## gaseous NbS⁺, triplet, cation of: niobium monosulfide
ωB97X-D3(BJ) results
Nb–S separation: 2.069 Å

## gaseous Nb(SH)⁻, quartet, anion of: (sulfanyl)niobium
ωB97X-D3(BJ) results
remark: a ground state's spin is unsure
Nb–S separation: 2.411 Å

## gaseous Nb(SH)2⁻, quintet, anion of: bis(sulfanyl)niobium
ωB97X-D3(BJ) results
remark: a ground state's spin is unsure
distance from the niobium centre to a ligand sulfur atom: 2.460 Å
S–Nb–S valence angle: 145 degrees